Calculations on the etch step (*O)3Si(CH3) + OH(g) → (*O)3Si(CH2•) + H2O(g) (OH• taking H) on α-cristobalite SiO2(101) with 4.9 single silanols per nm² (1.63 nm² cell) with transition-state theory on HSE06-D3(BJ)//r2SCAN+rVV10 (remark: this method missed its lab check on barriers; a barrierless path may exist; semilocal DFT tends to lower or remove radicals' barriers) yield a log₁₀ of the barrier-crossing rate (s⁻¹ per free site) from the gas phase at 600 °C and 1 Torr of 4.9. With transition-state theory on HSE06-D3(BJ)//r2SCAN+rVV10 with a ωB97M-V cluster correction, we obtain for the etch step (*Ge)SiHCl2 + HF(g) → *GeH + SiHCl2F(g) (HF breaking the last Si-Ge back bond) on Ge(111), with one H on each top Ge atom (1.25 nm² cell) (remark: r2SCAN+rVV10 missed its lab check on barriers) a log₁₀ of the barrier-crossing rate (s⁻¹ per free site) from the gas phase at 25 °C and 1 Torr of -21.5, a log₁₀ of the barrier-crossing rate (s⁻¹ per free site) from the gas phase at 250 °C and 1 Torr of -11.1, a log₁₀ of the barrier-crossing rate (s⁻¹ per free site) from the gas phase at 600 °C and 1 Torr of -5.5, a log10 k (k in s⁻¹, reaction from the adsorbed state, 25 °C) of -15.1 and a log10 k (k in s⁻¹, reaction from the adsorbed state, 250 °C) of -3.7. With transition-state theory on ωB97M-V//r2SCAN+rVV10, we obtain for the reaction CH4(g) + H* → CH3* + H2(g) (exchange with a surface group; the two bonds swap partners) at a surface Si atom on H-saturated 3C-SiC(001) (2×1) surface (1.52 nm² cell) (remark: not checked against measurements) a log10 r (r in s⁻¹ per free site), from the gas phase at 1 Torr and 1100 °C of -9.0, a log10 r (r in s⁻¹ per free site), from the gas phase at 1 Torr and 1350 °C of -7.0 and a log10 r (r in s⁻¹ per free site), from the gas phase at 1 Torr and 1600 °C of -5.5. Calculations on the ligand transfer F* + HBr → Br* + HF, which hands Br to a top Si atom (originally bonded to 3 N and 1 F) on β-Si3N4(0001) with 6.0 F and 6.0 NH per nm² (1.50 nm² cell) with transition-state theory on ωB97M-V//r2SCAN+rVV10 (remark: r2SCAN+rVV10 missed its lab check on barriers) yield a log10 r (r in s⁻¹ per free site) from the gas phase at 1 Torr, 150 °C of -21.8, a log10 r (r in s⁻¹ per free site) from the gas phase at 1 Torr, 250 °C of -17.2, a log10 r (r in s⁻¹ per free site) from the gas phase at 1 Torr, 350 °C of -14.0, a log10 of the surface reaction rate constant in s⁻¹ at 150 °C, from the adsorbed state of -15.2, a log10 of the surface reaction rate constant in s⁻¹ at 250 °C, from the adsorbed state of -10.1 and a log10 of the surface reaction rate constant in s⁻¹ at 350 °C, from the adsorbed state of -6.7. With transition-state theory on RPBE//r2SCAN+rVV10, we obtain for the ligand transfer F* + Zn(C2H5)2 → C2H5* + ZnF(C2H5), which hands C2H5 to a top Al atom (originally bonded to 2 O and 2 F) on fluorine-passivated α-Al2O3(0001) with 10.2 fluorine atoms per nm² (1.37 nm² cell) (remark: r2SCAN+rVV10 missed its lab check on barriers; the products lie above the transition state; the starting site has a lower form) a log10 r (r in s⁻¹ per free site) from the gas phase at 1 Torr, 150 °C of -6.2, a log10 r (r in s⁻¹ per free site) from the gas phase at 1 Torr, 250 °C of -5.0 and a log10 r (r in s⁻¹ per free site) from the gas phase at 1 Torr, 350 °C of -4.1. With transition-state theory on HSE06-D3(BJ)//r2SCAN+rVV10, we obtain for the reaction CCl4(g) → CCl3* + Cl* (dissociative adsorption; CCl3 goes to the As atom and Cl to the Ga atom) at two bonded surface atoms (bare Ga and bare As) on (2×2) reconstruction of clean GaAs(111)A (1.66 nm² cell) (remark: r2SCAN+rVV10 missed its lab check on barriers) a log10 r (r in s⁻¹ per free site), from the gas phase at 1 Torr and 400 °C of 1.0, a log10 r (r in s⁻¹ per free site), from the gas phase at 1 Torr and 550 °C of 1.3, a log10 r (r in s⁻¹ per free site), from the gas phase at 1 Torr and 700 °C of 1.6, a log10 of the surface reaction rate constant in s⁻¹, starting from the adsorbed state, at 400 °C of 8.0, a log10 of the surface reaction rate constant in s⁻¹, starting from the adsorbed state, at 550 °C of 8.9 and a log10 of the surface reaction rate constant in s⁻¹, starting from the adsorbed state, at 700 °C of 9.6. With transition-state theory on rev-vdW-DF2//r2SCAN+rVV10, we obtain for the etch step Cl2(g) → Cl (held as an anion, near the surface but with no covalent bond to it) + Cl (on the site's neighbour Si and the site's own Si), with the surface's Si-Si (the named bond) parted (the first reaction of Cl2 near the Si-Si back bond of (*Ge)(*Si)SiCl2; once the site has reacted with 1 Cl2; Ge in place of one of the site's Si neighbours) on Si(100)-(2×1):Cl with one Cl per dimer atom (1.18 nm² cell) (remark: r2SCAN+rVV10 missed its lab check on barriers; another bond may react more easily; includes the strain of a crowded layer) a log₁₀ of the barrier-crossing rate (s⁻¹ per free site) from the gas phase at 25 °C and 1 Torr of -6.7, a log₁₀ of the barrier-crossing rate (s⁻¹ per free site) from the gas phase at 250 °C and 1 Torr of -2.7, a log₁₀ of the barrier-crossing rate (s⁻¹ per free site) from the gas phase at 600 °C and 1 Torr of -0.4, a log10 k (k in s⁻¹, reaction from the adsorbed state, 25 °C) of -0.2 and a log10 k (k in s⁻¹, reaction from the adsorbed state, 250 °C) of 5.0. With transition-state theory on r2SCAN+rVV10, we obtain for the reaction Fe(CO)5 → Fe(CO)4* + CO (neutral ligand's displacement) on hydroxylated monoclinic HfO2(-111), with 2.3 terminal OH and 2.3 bridging OH per nm² (1.31 nm² cell) (remark: not checked against measurements) a log10 r (r in s⁻¹ per free site), from the gas phase at 1 Torr and 100 °C of -6.2, a log10 r (r in s⁻¹ per free site), from the gas phase at 1 Torr and 200 °C of -4.8, a log10 r (r in s⁻¹ per free site), from the gas phase at 1 Torr and 300 °C of -3.9, a log10 r (r in s⁻¹ per free site), from the gas phase at 1 Torr and 400 °C of -3.2, a log10 of the surface reaction rate constant in s⁻¹, starting from the adsorbed state, at 100 °C of -5.0 and a log10 of the surface reaction rate constant in s⁻¹, starting from the adsorbed state, at 200 °C of -1.1. Calculations on the ligand transfer F* + SiF2Cl2 → Cl* + SiF3Cl, which hands Cl to a top Zn atom (originally bonded to 4 F and 1 O) on fluorine-passivated wurtzite ZnO(10-10) with 11.9 fluorine atoms per nm² (1.34 nm² cell) with transition-state theory on r2SCAN+rVV10 (remark: this method missed its lab check on barriers; the surface is metastable, as it has a lower form) yield a log10 r (r in s⁻¹ per free site) from the gas phase at 1 Torr, 150 °C of 1.0, a log10 r (r in s⁻¹ per free site) from the gas phase at 1 Torr, 250 °C of 0.9, a log10 r (r in s⁻¹ per free site) from the gas phase at 1 Torr, 350 °C of 0.9, a log10 of the surface reaction rate constant in s⁻¹ at 150 °C, from the adsorbed state of 7.1, a log10 of the surface reaction rate constant in s⁻¹ at 250 °C, from the adsorbed state of 8.0 and a log10 of the surface reaction rate constant in s⁻¹ at 350 °C, from the adsorbed state of 8.6. With transition-state theory on r2SCAN+rVV10, we obtain for the etch step H2O2(g) → H2O (near the surface, with no covalent bond to it) + O (on the site's neighbour Si and a further Si), with the surface's Si-Si parted (the first reaction of H2O2 near the Ge-Si back bond of (*Ge)(*Si)(*SiH)GeH) on (2×1) Si0.5Ge0.5(100) with one hydrogen atom chemisorbed on each atom of the surface dimers (near the site: one Si that starts bonded to Si at 2.34, Si at 2.36, Si at 2.39 and Ge at 2.40 Å, 1.22 nm² cell) (remark: this method missed its lab check on barriers; another bond may react more easily; one random arrangement of the alloy) a log₁₀ of the barrier-crossing rate (s⁻¹ per free site) from the gas phase at 25 °C and 1 Torr of -5.0, a log₁₀ of the barrier-crossing rate (s⁻¹ per free site) from the gas phase at 250 °C and 1 Torr of -1.9, a log₁₀ of the barrier-crossing rate (s⁻¹ per free site) from the gas phase at 600 °C and 1 Torr of -0.1, a log10 k (k in s⁻¹, reaction from the adsorbed state, 25 °C) of 0.3, a log10 k (k in s⁻¹, reaction from the adsorbed state, 250 °C) of 5.2 and a log10 k (k in s⁻¹, reaction from the adsorbed state, 600 °C) of 7.9. With transition-state theory on rev-vdW-DF2//r2SCAN+rVV10, we obtain for the reaction H2O(g) + Cl* → OH* + HCl(g) (exchange with a surface group; the molecule's H atom bonds to the surface group's Cl atom, and the rest of the molecule stays on the surface) at a surface Al atom on otherwise clean AlN(10-10) (a neighbouring N bears H, 1.23 nm² cell) (remark: not checked against measurements; a barrierless path may exist; the products lie above the transition state; the saddle may be that of another motion) a log10 r (r in s⁻¹ per free site), from the gas phase at 1 Torr and 1100 °C of 2.1, a log10 r (r in s⁻¹ per free site), from the gas phase at 1 Torr and 1350 °C of 2.4 and a log10 r (r in s⁻¹ per free site), from the gas phase at 1 Torr and 1600 °C of 2.6.